Calculated properties

NH3-mediated hydrolytic rupture of the Si-H bond in Si(OSiH3)2(SiH3)-H (aq), a cluster model of the native oxide on Si (with 3 extra explicit water molecules and 1 M etchant, via an associative route) was studied in LC-ωPBE-D3(BJ)/SMD//B3LYP-D4 (remark: this method missed its lab check), where its G_rel of the reactant complex (RC) at 25 °C, with the infinitely separated reactants set to zero equals 35.9 kJ mol⁻¹, its ΔG_TS1 referenced to the separate reactants (Si–O bond making and H transfer, T = 25 °C) equals 44.2 kJ mol⁻¹, its ΔG(INT) vs. separated reactants (adduct, 25 °C) equals 29.1 kJ mol⁻¹, its ΔG_TS2 (Si-H breaking + H transfer, T = 25 °C, relative to the free reactants) equals 63.1 kJ mol⁻¹ and its free energy of the product complex with respect to the isolated reactants at 25 °C equals -78.2 kJ mol⁻¹. aqueous-phase Si–N bond breaking by H3PO4 in silicon nitride modeled by the Si(OH)3-NHSi(NH2)3 cluster (with 3 extra explicit water molecules and 1 M etchant, via an associative route) was studied in PBE0-D3(BJ)/SMD//B3LYP-D4 (remark: this method missed its lab check), where its G_rel of the reactant complex (RC) at 25 °C, with the infinitely separated reactants set to zero equals -30.3 kJ mol⁻¹, its G(TS1) − G(separated reactants) for Si–O formation at 25 °C equals 30.5 kJ mol⁻¹, its ΔG(INT) vs. separated reactants (adduct, 25 °C) equals -9.1 kJ mol⁻¹ and its free energy of the product complex with respect to the isolated reactants at 25 °C equals -61.8 kJ mol⁻¹. Within ωB97M-V/SMD//B3LYP-D4, aqueous Ge-O scission with H3PO4 as the etching species (Ge(OH)-OGeOH cluster for GeO) (with 3 extra explicit water molecules and 1 M etchant, via an associative route) (remark: this method missed its lab check) is found to have a G_rel of the reactant complex (RC) at 25 °C, with the infinitely separated reactants set to zero of 16.3 kJ mol⁻¹, a free-energy difference at 25 °C (first intermediate, an adduct, minus separated reactants) of -12.0 kJ mol⁻¹, a ΔG of the second intermediate vs. separated reactants (adduct, 25 °C) of -18.6 kJ mol⁻¹ and a free energy of the product complex with respect to the isolated reactants at 25 °C of -13.7 kJ mol⁻¹. the aqueous cleavage of the Si-Si bond of SiH(SiH3)2-SiH3 (a cluster model of silicon) by F⁻ (no further explicit waters, etchant at 1 mol/L, associative path) was studied in ωB97M-V/SMD//B3LYP-D4 (remark: this method missed its lab check; with so few waters the separated reactants lie too high, so the etchant seems too reactive), where its G_rel of the reactant complex (RC) at 25 °C, with the infinitely separated reactants set to zero equals -3.1 kJ mol⁻¹, its G(TS1) − G(separated reactants) for Si–F formation at 25 °C equals -0.7 kJ mol⁻¹, its ΔG(INT) vs. separated reactants (adduct, 25 °C) equals -24.7 kJ mol⁻¹ and its free energy of the product complex with respect to the isolated reactants at 25 °C equals 23.2 kJ mol⁻¹. HCl-assisted oxidation of Si(OSiH3)2(SiH3)-H at its Si-H bond by H2O2 in aqueous solution (Si native oxide cluster model) (one-step oxidation mechanism, with 3 additional explicit waters, etchant as a preformed complex at 1 M) was studied in LC-ωPBE-D3(BJ)/SMD//B3LYP-D4 (remark: this method missed its lab check), where its G_rel of the reactant complex (RC) at 25 °C, with the infinitely separated reactants set to zero equals 34.9 kJ mol⁻¹, its activation free energy ΔG‡ with respect to the isolated reactants for Si–H/O–O cleavage and Si–O/H–O formation with 2 H transferred at 25 °C equals 144.8 kJ mol⁻¹ and its free energy of the product complex with respect to the isolated reactants at 25 °C equals -444.2 kJ mol⁻¹. Within r2SCAN-D4/SMD//B3LYP-D4, aqueous-phase Ga–N bond scission by HF + H3O⁺ in the GaN model cluster Ga(NH2)2(NH3)-NHGa(NH2)2(NH3) (route starting with metal binding of the new group, in 1 M pre-associated etchant with 3 extra explicit solvent waters) (remark: this method missed its lab check; includes the metal's uptake of water; the metal may hold too few waters; forms with a further bridge, which can be much lower, were left out) is found to have a G_rel of the reactant complex (RC) at 25 °C, with the infinitely separated reactants set to zero of -324.0 kJ mol⁻¹, a G(TS1) − G(separated reactants) for Ga–F formation at 25 °C of -293.6 kJ mol⁻¹, a G_rel of the intermediate after coordination of a new non-water ligand to the metal and before bond cleavage (25 °C, reference: separated reactants) of -342.2 kJ mol⁻¹, a ΔG of TS2 vs. separated reactants (Ga–N cleavage, 25 °C) of -274.1 kJ mol⁻¹ and a free energy of the product complex with respect to the isolated reactants at 25 °C of -352.4 kJ mol⁻¹. Within ωB97M-V/C-PCM//B3LYP-D4, cleavage of the Si-O bond in Si(CH2OH)(OH)2-OSiH3 by aqueous OH⁻, a cluster model for low-k dielectrics and silane monolayers (with 3 extra explicit water molecules and 1 M etchant, via an associative route) (remark: this method missed its lab check) is found to have a G_rel of the reactant complex (RC) at 25 °C, with the infinitely separated reactants set to zero of -22.7 kJ mol⁻¹, a ΔG_TS1 referenced to the separate reactants (Si–O bond making and H transfer, T = 25 °C) of 24.0 kJ mol⁻¹, a ΔG(INT) vs. separated reactants (adduct, 25 °C) of -5.6 kJ mol⁻¹, a ΔG of TS2 vs. separated reactants (Si–O cleavage, 25 °C) of 17.5 kJ mol⁻¹ and a free energy of the product complex with respect to the isolated reactants at 25 °C of -19.4 kJ mol⁻¹. acidic hydrolytic cleavage of the Ge-Ge linkage in the Ge cluster model GeH(GeH3)(OH)-GeH3 with aqueous H3O⁺ (3 extra explicit H2O, [etchant] = 1 M, direct route, no adduct) was studied in PBE0-D3(BJ)/SMD//B3LYP-D4 (remark: this method missed its lab check; probably too high, as the hydronium must stay beside the bond), where its G_rel of the reactant complex (RC) at 25 °C, with the infinitely separated reactants set to zero equals 14.1 kJ mol⁻¹, its Gibbs energy of the transition state relative to the separated reactants (Ge-O forming, Ge-Ge breaking and H transfer, 25 °C) equals 168.3 kJ mol⁻¹ and its free energy of the product complex with respect to the isolated reactants at 25 °C equals 29.5 kJ mol⁻¹. the aqueous cleavage of the Si-O bond of Si(GeH3)3-OH (a cluster model of SiGe) by acid hydrolysis with H3O⁺ (3 further explicit waters, etchant at 1 mol/L, associative path) was studied in PBE0-D3(BJ)/SMD//B3LYP-D4 (remark: this method missed its lab check; probably too high, as the hydronium must stay beside the bond), where its G_rel of the reactant complex (RC) at 25 °C, with the infinitely separated reactants set to zero equals 24.3 kJ mol⁻¹, its ΔG(INT) vs. separated reactants (adduct, 25 °C) equals 67.4 kJ mol⁻¹ and its free energy of the product complex with respect to the isolated reactants at 25 °C equals 20.4 kJ mol⁻¹. Within r2SCAN-D4/SMD//B3LYP-D4, the aqueous cleavage of the W-O bond of WO2(OH)-OWO2OH (a cluster model of WO3) by HF2⁻ (3 further explicit waters, etchant at 1 mol/L, a path on which the metal first binds the new group) (remark: this method missed its lab check; includes the metal's uptake of water; the metal may hold too few waters; forms with a further bridge, which can be much lower, were left out) is found to have a G_rel of the reactant complex (RC) at 25 °C, with the infinitely separated reactants set to zero of -60.4 kJ mol⁻¹, a Gibbs free energy of the first intermediate (bond intact, new non-water ligand on the metal) relative to the separated reactants at 25 °C of -86.4 kJ mol⁻¹, a Gibbs energy change from the separated reactants to transition state 2 (formation of the W–F bond accompanied by hydrogen transfer) at 25 °C of -67.4 kJ mol⁻¹, a G_rel of intermediate 2 after coordination of a new non-water ligand to the metal and before bond cleavage (25 °C, reference: separated reactants) of -113.9 kJ mol⁻¹ and a relative Gibbs energy of TS3 (W-O scission, 25 °C, separated reactants = 0) of -61.3 kJ mol⁻¹. Within LC-ωPBE-D3(BJ)/SMD//B3LYP-D4, wet-chemical oxidation of the Si-H bond in SiH2(OH)-H with an aqueous H2O2 solution (stepwise oxidative pathway, 1 M etchant, 3 added explicit waters) (remark: this method missed its lab check) is found to have a G_rel of the reactant complex (RC) at 25 °C, with the infinitely separated reactants set to zero of 24.4 kJ mol⁻¹, a ΔG(INT) vs. separated reactants (adduct, 25 °C) of 75.2 kJ mol⁻¹, a G(TS2) − G(separated reactants) for H–O bond making, Si–H and O–O bond breaking and H transfer at 25 °C of 127.3 kJ mol⁻¹ and a free energy of the product complex with respect to the isolated reactants at 25 °C of -426.1 kJ mol⁻¹. the aqueous cleavage of the Si-O bond of Si(OH)3-OPO(OH)2 (a cluster model of phosphosilicate glass) by HO2⁻ (keeping its O-O bond) (3 further explicit waters, etchant at 1 mol/L, associative path) was studied in PBE0-D3(BJ)/SMD//B3LYP-D4 (remark: this method missed its lab check), where its G_rel of the reactant complex (RC) at 25 °C, with the infinitely separated reactants set to zero equals -98.5 kJ mol⁻¹, its Gibbs activation energy ΔG‡ of TS1 measured from the separate reactants (2 H transfers with formation of the Si-O bond, 25 °C) equals -33.0 kJ mol⁻¹, its ΔG(INT) vs. separated reactants (adduct, 25 °C) equals -50.6 kJ mol⁻¹, its ΔG of TS2 vs. separated reactants (Si–O cleavage, 25 °C) equals -39.0 kJ mol⁻¹ and its free energy of the product complex with respect to the isolated reactants at 25 °C equals -77.0 kJ mol⁻¹. the reaction in which H2SO5 in water oxidizes the silicon–germanium bond of the SiGe model cluster Si(GeH3)(OH)2-GeH3 (stepwise oxidation mechanism, with 3 additional explicit waters, etchant as a preformed complex at 1 M) was studied in PBE0-D3(BJ)/SMD//B3LYP-D4 (remark: this method missed its lab check), where its G_rel of the reactant complex (RC) at 25 °C, with the infinitely separated reactants set to zero equals 3.3 kJ mol⁻¹, its ΔG_TS1 referenced to the separate reactants (Si–O bond making and H transfer, T = 25 °C) equals 56.5 kJ mol⁻¹, its ΔG(INT) vs. separated reactants (adduct, 25 °C) equals 45.8 kJ mol⁻¹, its Gibbs energy of the second transition state relative to the separated reactants, Ge-O forms, Si-Ge breaks, O-O breaks and 2 H transfers, 25 °C equals 68.2 kJ mol⁻¹ and its free energy of the product complex with respect to the isolated reactants at 25 °C equals -459.7 kJ mol⁻¹. the reaction in which Br2 in water oxidizes the aluminum–phosphorus bond of the AlP model cluster Al(OH)2(H2O)-PH2 (stepwise oxidative pathway, 1 M etchant, 3 added explicit waters) was studied in LC-ωPBE-D3(BJ)/SMD//B3LYP-D4 (remark: this method missed its lab check; includes the metal's uptake of water; the metal may hold too few waters), where its G_rel of the reactant complex (RC) at 25 °C, with the infinitely separated reactants set to zero equals 1.7 kJ mol⁻¹, its Gibbs energy of the intermediate relative to the separated reactants (with the bond whole and no new group other than water on the metal after the oxidant has split, 25 °C) equals -205.6 kJ/mol and its free energy of the product complex with respect to the isolated reactants at 25 °C equals -354.0 kJ mol⁻¹. the aqueous cleavage of the Si-C bond of Si(OH)3-CH3 (a cluster model of a low-k organosilicate) by OH⁻ (2 further explicit waters, etchant at 1 mol/L, associative path) was studied in PBE0-D3(BJ)/SMD//B3LYP-D4 (remark: this method missed its lab check), where its G_rel of the reactant complex (RC) at 25 °C, with the infinitely separated reactants set to zero equals -9.5 kJ mol⁻¹, its G(TS1) − G(separated reactants) for Si–O formation at 25 °C equals 43.0 kJ mol⁻¹, its ΔG(INT) vs. separated reactants (adduct, 25 °C) equals 32.4 kJ mol⁻¹, its ΔG of TS2 vs. separated reactants (Si–C cleavage + H transfer, 25 °C) equals 117.3 kJ mol⁻¹ and its free energy of the product complex with respect to the isolated reactants at 25 °C equals -92.8 kJ mol⁻¹. the Si(NH2)2(OH)-NH2 + NH4⁺/HF2⁻ reaction in water (Si–N cleavage, silicon nitride cluster model) (3 more waters included explicitly, 1 mol dm⁻³ etchant with its components already associated, proceeds associatively) was studied in r2SCAN-D4/SMD//B3LYP-D4 (remark: this method missed its lab check), where its G_rel of the reactant complex (RC) at 25 °C, with the infinitely separated reactants set to zero equals -15.1 kJ mol⁻¹, its G(TS1) − G(separated reactants) for Si–F formation at 25 °C equals 9.0 kJ mol⁻¹, its ΔG(INT) vs. separated reactants (adduct, 25 °C) equals -46.0 kJ mol⁻¹, its ΔG of TS2 vs. separated reactants (Si–N cleavage, 25 °C) equals -24.3 kJ mol⁻¹ and its free energy of the product complex with respect to the isolated reactants at 25 °C equals -111.2 kJ mol⁻¹. the Si–H bond-breaking reaction of the model silicon cluster Si(SiH3)3-H with HF2⁻ in water (with 6 extra explicit water molecules and 1 M etchant, via an associative route) was studied in ωB97M-V/C-PCM//B3LYP-D4 (remark: this method missed its lab check), where its G_rel of the reactant complex (RC) at 25 °C, with the infinitely separated reactants set to zero equals 34.2 kJ mol⁻¹, its G(TS1) − G(separated reactants) for Si–F formation at 25 °C equals 81.5 kJ mol⁻¹, its ΔG(INT) vs. separated reactants (adduct, 25 °C) equals 71.1 kJ mol⁻¹, its free energy of the second transition state (Si–H bond breaking with 2 hydrogen transfers) with respect to the isolated reactants at 25 °C equals 116.3 kJ mol⁻¹ and its free energy of the product complex with respect to the isolated reactants at 25 °C equals -21.9 kJ mol⁻¹. Within ωB97M-V/SMD//B3LYP-D4, the aqueous cleavage of the Si-O bond of the silicon oxynitride cluster model Si(NH2)3-OSiH3 by HF with H3PO4 (3 more waters included explicitly, 1 mol dm⁻³ etchant with its components already associated, proceeds associatively) (remark: this method missed its lab check) is found to have a G_rel of the reactant complex (RC) at 25 °C, with the infinitely separated reactants set to zero of -5.1 kJ mol⁻¹, a ΔG_TS1 referenced to the separate reactants (Si–F bond making and H transfer, T = 25 °C) of 2.5 kJ mol⁻¹, a free-energy difference at 25 °C (first intermediate, an adduct, minus separated reactants) of -57.2 kJ mol⁻¹, a free energy of the hydrogen-transfer transition state TS2 with respect to the isolated reactants at 25 °C of -56.9 kJ mol⁻¹, a ΔG of the second intermediate vs. separated reactants (adduct, 25 °C) of -81.9 kJ mol⁻¹ and a Gibbs free energy of the third intermediate (adduct) relative to the separated reactants at 25 °C of -52.8 kJ mol⁻¹. hydrolysis of the Si–N bond in the SiBN cluster model SiF3-NHBH2 by H2O in aqueous solution (model with 3 extra explicit waters, reacting associatively in pure water) was studied in PBE0-D3(BJ)/SMD//B3LYP-D4 (remark: this method missed its lab check), where its G_rel of the reactant complex (RC) at 25 °C, with the infinitely separated reactants set to zero equals 20.9 kJ mol⁻¹, its free-energy difference at 25 °C (first intermediate, an adduct, minus separated reactants) equals 4.9 kJ mol⁻¹, its free energy of the second transition state (3 hydrogen transfers) with respect to the isolated reactants at 25 °C equals 47.6 kJ mol⁻¹, its ΔG of the second intermediate vs. separated reactants (adduct, 25 °C) equals 18.1 kJ mol⁻¹ and its free energy of the product complex with respect to the isolated reactants at 25 °C equals -29.9 kJ mol⁻¹. the aqueous cleavage of the Si-H bond of SiH2(SiH3)-H (a cluster model of silicon) by water (helped by H3PO4) (3 further explicit waters, etchant at 1 mol/L, direct path with no adduct) was studied in ωB97M-V/C-PCM//B3LYP-D4 (remark: this method missed its lab check), where its G_rel of the reactant complex (RC) at 25 °C, with the infinitely separated reactants set to zero equals 39.5 kJ mol⁻¹, its Gibbs free energy of activation for Si–O bond formation, Si–H bond cleavage and 3 H transfers at 25 °C relative to the separated reactants equals 146.8 kJ mol⁻¹ and its free energy of the product complex with respect to the isolated reactants at 25 °C equals -25.6 kJ mol⁻¹. Within LC-ωPBE-D3(BJ)/SMD//B3LYP-D4, aqueous-phase Si–N bond breaking by H3PO4 in silicon nitride modeled by the Si(NH2)2(OH)-NHSiH3 cluster (with 1 more explicit water and 1 M etchant, adduct-forming associative path) (remark: this method missed its lab check) is found to have a G_rel of the reactant complex (RC) at 25 °C, with the infinitely separated reactants set to zero of -26.4 kJ mol⁻¹, a free-energy difference at 25 °C (first intermediate, an adduct, minus separated reactants) of -72.9 kJ mol⁻¹, a free energy of the second transition state (2 hydrogen transfers) with respect to the isolated reactants at 25 °C of -39.1 kJ mol⁻¹, a ΔG of the second intermediate vs. separated reactants (adduct, 25 °C) of -50.7 kJ mol⁻¹, a Gibbs energy ΔG of transition state 3 (hydrogen transfer step) with respect to infinitely separated reactants at 25 °C of -36.3 kJ mol⁻¹ and a Gibbs free energy of the third intermediate (adduct) relative to the separated reactants at 25 °C of -55.0 kJ mol⁻¹. the Si(NH2)(OH)2-N(SiH3)2 + N(CH3)4⁺/OH⁻ reaction in water (Si–N cleavage, silicon nitride cluster model) (3 more waters included explicitly, 1 mol dm⁻³ etchant with its components already associated, proceeds associatively) was studied in LC-ωPBE-D3(BJ)/SMD//B3LYP-D4 (remark: this method missed its lab check), where its G_rel of the reactant complex (RC) at 25 °C, with the infinitely separated reactants set to zero equals -13.5 kJ mol⁻¹, its G(TS1) − G(separated reactants) for Si–O formation at 25 °C equals 46.9 kJ mol⁻¹, its free-energy difference at 25 °C (first intermediate, an adduct, minus separated reactants) equals 16.7 kJ mol⁻¹, its free energy of the hydrogen-transfer transition state TS2 with respect to the isolated reactants at 25 °C equals 35.8 kJ mol⁻¹, its ΔG of the second intermediate vs. separated reactants (adduct, 25 °C) equals 5.5 kJ mol⁻¹ and its Gibbs free energy of the third intermediate (adduct) relative to the separated reactants at 25 °C equals -5.3 kJ mol⁻¹. the aqueous cleavage of the Ti-N bond of Ti(OOH)(OH)2-NHTi(OH)3 (a cluster model of titanium nitride in peroxide) by HCl (route starting with metal binding of the new group, in 1 M pre-associated etchant with 3 extra explicit solvent waters) was studied in ωB97M-V/SMD//B3LYP-D4 (remark: this method missed its lab check; includes the metal's uptake of water; the metal may hold too few waters; forms with a further bridge, which can be much lower, were left out), where its G_rel of the reactant complex (RC) at 25 °C, with the infinitely separated reactants set to zero equals -64.0 kJ mol⁻¹, its G(TS1) − G(separated reactants) for Ti–Cl formation at 25 °C equals -31.1 kJ mol⁻¹, its G_rel of the intermediate after coordination of a new non-water ligand to the metal and before bond cleavage (25 °C, reference: separated reactants) equals -38.3 kJ mol⁻¹ and its free energy of the product complex with respect to the isolated reactants at 25 °C equals -120.2 kJ mol⁻¹. the aqueous cleavage of the Al-N bond of Al(OH)F(H2O)-NHAl(OH)2(H2O) (a cluster model of AlN) by HF2⁻ (3 further explicit waters, etchant at 1 mol/L, a path on which the metal first binds the new group) was studied in LC-ωPBE-D3(BJ)/SMD//B3LYP-D4 (remark: this method missed its lab check; includes the metal's uptake of water; the metal may hold too few waters; forms with a further bridge, which can be much lower, were left out), where its G_rel of the reactant complex (RC) at 25 °C, with the infinitely separated reactants set to zero equals -17.4 kJ mol⁻¹, its ΔG_TS1 referenced to the separate reactants (Al–F bond making and H transfer, T = 25 °C) equals 19.4 kJ mol⁻¹, its Gibbs free energy of the first intermediate (bond intact, new non-water ligand on the metal) relative to the separated reactants at 25 °C equals -40.2 kJ mol⁻¹, its relative free energy of TS2 at 25 °C (Al-F bond formation, separated reactants taken as zero) equals -6.4 kJ mol⁻¹, its G_rel of intermediate 2 after coordination of a new non-water ligand to the metal and before bond cleavage (25 °C, reference: separated reactants) equals -59.0 kJ mol⁻¹ and its free energy of the product complex with respect to the isolated reactants at 25 °C equals -89.7 kJ mol⁻¹. Within ωB97M-V/SMD//B3LYP-D4, the aqueous cleavage of the Si-H bond of Si-H on the dimer of a nine-atom cage cut from Si(100) and capped with H (a cluster model of silicon) by acid hydrolysis with H3O⁺ (3 further explicit waters, etchant at 1 mol/L, direct path with no adduct) (remark: this method missed its lab check; probably too high, as the hydronium must stay beside the bond) is found to have a G_rel of the reactant complex (RC) at 25 °C, with the infinitely separated reactants set to zero of 33.6 kJ mol⁻¹, a ΔG‡ vs. separated reactants (Si–O formation, Si–H cleavage, H transfer, 25 °C) of 175.3 kJ mol⁻¹ and a free energy of the product complex with respect to the isolated reactants at 25 °C of -0.6 kJ mol⁻¹. aqueous Si-N scission with F⁻ as the etching species (SiF3-NHBH2 cluster for SiBN) (with 3 extra explicit water molecules and 1 M etchant, via an associative route) was studied in ωB97M-V/C-PCM//B3LYP-D4 (remark: this method missed its lab check), where its G_rel of the reactant complex (RC) at 25 °C, with the infinitely separated reactants set to zero equals 25.5 kJ mol⁻¹, its free-energy difference at 25 °C (first intermediate, an adduct, minus separated reactants) equals -33.4 kJ mol⁻¹, its relative free energy of TS2 at 25 °C (Si-O bond formation, separated reactants taken as zero) equals -17.3 kJ mol⁻¹, its ΔG of the second intermediate vs. separated reactants (adduct, 25 °C) equals -22.8 kJ mol⁻¹, its Gibbs free energy at 25 °C of the 3rd activated complex (Si-N bond scission plus 3 hydrogen transfers) minus that of the isolated reactants equals 44.6 kJ mol⁻¹ and its free energy of the product complex with respect to the isolated reactants at 25 °C equals -80.1 kJ mol⁻¹. Within PBE0-D3(BJ)/SMD//B3LYP-D4, cleavage of the Si–O bond in Si(CH3)(OH)2-OSiH3, a molecular model of low-k organosilicate glass, by the OH⁻ ion in water (with 4 extra explicit water molecules and 1 M etchant, via an associative route) (remark: this method missed its lab check) is found to have a G_rel of the reactant complex (RC) at 25 °C, with the infinitely separated reactants set to zero of -17.3 kJ mol⁻¹, a G(TS1) − G(separated reactants) for Si–O formation at 25 °C of 53.6 kJ mol⁻¹, a ΔG(INT) vs. separated reactants (adduct, 25 °C) of 31.8 kJ mol⁻¹, a ΔG of TS2 vs. separated reactants (Si–O cleavage, 25 °C) of 42.5 kJ mol⁻¹ and a free energy of the product complex with respect to the isolated reactants at 25 °C of -17.3 kJ mol⁻¹. the Si-C bond of SiF3-C2H5 cleaved by water in aqueous solution (a cluster model of an as-made or plasma-treated low-k film) (model with 3 extra explicit waters, reacting associatively in pure water) was studied in PBE0-D3(BJ)/SMD//B3LYP-D4 (remark: this method missed its lab check), where its G_rel of the reactant complex (RC) at 25 °C, with the infinitely separated reactants set to zero equals 23.8 kJ mol⁻¹, its ΔG(INT) vs. separated reactants (adduct, 25 °C) equals 35.6 kJ mol⁻¹, its second transition-state free energy at 25 °C for silicon–carbon bond cleavage with 2 hydrogen transfers, referenced to infinitely separated reactants equals 144.0 kJ mol⁻¹ and its free energy of the product complex with respect to the isolated reactants at 25 °C equals -63.3 kJ mol⁻¹. aqueous-phase Si–N bond scission by HF + H3O⁺ in the SiCN model cluster SiF3-NHSi(CH3)3 (3 more waters included explicitly, 1 mol dm⁻³ etchant with its components already associated, proceeds associatively) was studied in ωB97M-V/C-PCM//B3LYP-D4 (remark: this method missed its lab check), where its G_rel of the reactant complex (RC) at 25 °C, with the infinitely separated reactants set to zero equals 42.3 kJ mol⁻¹, its ΔG(INT) vs. separated reactants (adduct, 25 °C) equals -29.1 kJ mol⁻¹, its ΔG of TS2 vs. separated reactants (Si–N cleavage, 25 °C) equals 33.3 kJ mol⁻¹ and its free energy of the product complex with respect to the isolated reactants at 25 °C equals -74.4 kJ mol⁻¹. Within DLPNO-CCSD(T)/CBS//B3LYP-D4 plus ωB97M-V/SMD solvation, aqueous Si-O scission with H3PO4 as the etching species (Si(OH)2F-OSiH3 cluster for SiO2) (with 1 more explicit water and 1 M etchant, adduct-forming associative path) (remark: this method missed its lab check) is found to have a G_rel of the reactant complex (RC) at 25 °C, with the infinitely separated reactants set to zero of 13.9 kJ mol⁻¹, a G(TS1) − G(separated reactants) for Si–O formation at 25 °C of 36.0 kJ mol⁻¹, a free-energy difference at 25 °C (first intermediate, an adduct, minus separated reactants) of 32.0 kJ mol⁻¹, a free energy of the hydrogen-transfer transition state TS2 with respect to the isolated reactants at 25 °C of 67.5 kJ mol⁻¹, a ΔG of the second intermediate vs. separated reactants (adduct, 25 °C) of 60.1 kJ mol⁻¹ and a free energy of the product complex with respect to the isolated reactants at 25 °C of 29.7 kJ mol⁻¹. Within PBE0-D3(BJ)/SMD//B3LYP-D4, the aqueous cleavage of the Si-H bond of Si(CH3)3-H (a cluster model of hydrogen-rich SiC or SiCO) by HF (3 further explicit waters, etchant at 1 mol/L, direct path with no adduct) (remark: this method missed its lab check) is found to have a G_rel of the reactant complex (RC) at 25 °C, with the infinitely separated reactants set to zero of 24.0 kJ mol⁻¹, a Gibbs free energy of activation for Si–F bond formation, Si–H bond cleavage and 4 H transfers at 25 °C relative to the separated reactants of 128.3 kJ mol⁻¹ and a free energy of the product complex with respect to the isolated reactants at 25 °C of -64.5 kJ mol⁻¹. Within ωB97M-V/SMD//B3LYP-D4, the reaction in which H2O2 in water oxidizes the germanium–silicon bond of the SiGe model cluster GeH2F-SiH3 (stepwise oxidative pathway, 1 M etchant, 3 added explicit waters) (remark: this method missed its lab check) is found to have a G_rel of the reactant complex (RC) at 25 °C, with the infinitely separated reactants set to zero of 21.8 kJ mol⁻¹, a relative Gibbs energy of the intermediate (bond unbroken, 25 °C, separated reactants = 0) of 74.1 kJ mol⁻¹, a Gibbs energy of the second transition state relative to the separated reactants (Ge-O forms, Ge-Si breaks and O-O breaks, 25 °C) of 108.6 kJ/mol and a free energy of the product complex with respect to the isolated reactants at 25 °C of -427.7 kJ mol⁻¹.